Calculated properties

| formula | case | theory | remark | result |
|---|---|---|---|---|
| α-cristobalite SiO2(101) slab with 4.9 single Si–OH groups per square nanometer of surface | reaction O-AlMe(OiPr)* + N2H4 → O-Al(OiPr)(NHNH2)* + CH4 (co-reactant's ligand exchange; following O-H* + AlMe2(OiPr) → O-AlMe(OiPr)* + CH4; the grafted Al is bonded to one O and one OH of the surface), simulation cell of area 1.63 nm² | HSE06-D3(BJ)//r²SCAN+rVV10 with a CCSD(T) cluster correction | not checked against measurements; includes a rearrangement of the surface | E(pre-reaction complex) − E(surface) − E(gas-phase reactant) -0.94 eV |
| clean Ge(100)-p(2×2) with buckled dimers | reaction TiCl4 → TiCl3* + Cl* (dissociative adsorption), surface supercell of 1.28 nm² | r²SCAN+rVV10 | not checked against measurements | adsorption energy before reaction, E(adsorbed) − E(separated) -1.15 eV; product energy referenced to the separated reactants -1.28 eV; reaction energy ΔE, separated reactants → product, at the most favorable site found -1.33 eV |